Computed values

CrRh3O6 (Pc) | r²SCAN | bulk elastic modulus 255 GPa
Mn3Bi2Sb (P63/mmc) | r²SCAN | bulk elastic modulus 49 GPa
Pb2SiS4 (P21/c) | r2SCAN+rVV10 | bulk elastic modulus 22 GPa
TiMo2 (I4/mmm) | r²SCAN | bulk elastic modulus 203 GPa
La4Ge3 (I-43d) | r²SCAN | bulk elastic modulus 52 GPa
Ni6CrO8 (Fm-3m) | r2SCAN+U | bulk elastic modulus 183 GPa
Nb2Ge (Cmce) | r²SCAN | bulk elastic modulus 179 GPa
Heusler ScPd2Sn | PBEsol | bulk elastic modulus 143 GPa
NaAgAl2O4 (P21) | r2SCAN+rVV10 | bulk elastic modulus 105 GPa
TcTeSe (F-43m) | r2SCAN+rVV10 | bulk elastic modulus 77 GPa
Ag2In3AsS4 (Cmc21) | r²SCAN | bulk elastic modulus 57 GPa
ZrRuOsSi (P4/nmm) | r²SCAN | bulk elastic modulus 248 GPa
Zn2SnSb2I2 (P-4m2) | r2SCAN+rVV10 | bulk elastic modulus 24 GPa
Mg2Re2Te5 (R-3) | r²SCAN | bulk elastic modulus 16 GPa
Ba2Os3IrB4 (P-4m2) | r²SCAN | bulk elastic modulus 104 GPa
CaCrP2O7 (P-1) | r2SCAN+U | bulk elastic modulus 67 GPa